Computed values

r²SCAN run on hexagonal Ti6NiAl2 in P-62m finished: C_abs/V of a small sphere in water (400–700 nm) = 14 μm²/μm³, C_abs/V of a small sphere in water (700–1350 nm) = 4.8 μm²/μm³
r²SCAN run on Mg2PdSi in R3m finished: C_abs/V of a small sphere in water (400–700 nm) = 20 μm²/μm³, C_abs/V of a small sphere in water (700–1350 nm) = 7.7 μm²/μm³
r²SCAN run on tetragonal Sr2RhZn3Sn4 in P-4m2 finished: C_abs/V of a small sphere in water (400–700 nm) = 19 μm²/μm³, C_abs/V of a small sphere in water (700–1350 nm) = 6.5 μm²/μm³
r²SCAN run on rhombohedral Ba2Sr2Sn15 in R-3m finished: C_abs/V of a small sphere in water (400–700 nm) = 11 μm²/μm³, C_abs/V of a small sphere in water (700–1350 nm) = 3.7 μm²/μm³
r²SCAN run on Y2Ir3CuP4 in P-4m2 finished: C_abs/V of a small sphere in water (400–700 nm) = 16 μm²/μm³, C_abs/V of a small sphere in water (700–1350 nm) = 7.8 μm²/μm³
r²SCAN run on Ni2PtAu in P4/nmm finished: C_abs/V of a small sphere in water (400–700 nm) = 17 μm²/μm³, C_abs/V of a small sphere in water (700–1350 nm) = 3.4 μm²/μm³
r²SCAN run on hexagonal NbNiGa in P-6m2 finished: C_abs/V of a small sphere in water (400–700 nm) = 12 μm²/μm³, C_abs/V of a small sphere in water (700–1350 nm) = 3.9 μm²/μm³
r²SCAN run on Pt2HfGa in P63/mmc finished: C_abs/V of a small sphere in water (400–700 nm) = 11 μm²/μm³, C_abs/V of a small sphere in water (700–1350 nm) = 6.4 μm²/μm³
r²SCAN run on tetragonal Ca2Rh4AlSi3 in P-4m2 finished: C_abs/V of a small sphere in water (400–700 nm) = 22 μm²/μm³, C_abs/V of a small sphere in water (700–1350 nm) = 5.3 μm²/μm³
r²SCAN run on rhombohedral Co2ZnC in R-3m finished: C_abs/V of a small sphere in water (400–700 nm) = 12 μm²/μm³, C_abs/V of a small sphere in water (700–1350 nm) = 4.6 μm²/μm³
r²SCAN run on WPt6Ag in P4/mmm finished: C_abs/V of a small sphere in water (400–700 nm) = 8.1 μm²/μm³, C_abs/V of a small sphere in water (700–1350 nm) = 2.5 μm²/μm³
r²SCAN run on tetragonal YScMn2Si2 in P4mm finished: C_abs/V of a small sphere in water (400–700 nm) = 16 μm²/μm³, C_abs/V of a small sphere in water (700–1350 nm) = 4.7 μm²/μm³